Computed values

At the PBEsol + Boltzmann transport level, fluorite PtAl2(110) under a thin melt-quenched TiN layer (45 atoms/nm² layer, averaged over 2 samples, 148 Å² surface cell) (remark: the same calculation in r2SCAN missed its lab check on pure metals; a learned potential made the layer; so thin a layer can crystallize, which makes the result depend on the cell) shows a non-specularity 1 − p of electron scattering (0 if specular) of 0.886, a direction-averaged (ρ − ρ_bulk)·d per surface of a thick film of 12.83 μΩ cm nm, a (ρ_film − ρ0)·t/2 for a thick film with two identical surfaces, j ∥ [1-10] of 12.19 μΩ cm nm and a (ρ_film − ρ0)·t/2 for a thick film with two identical surfaces, j ∥ [001] of 13.48 μΩ cm nm.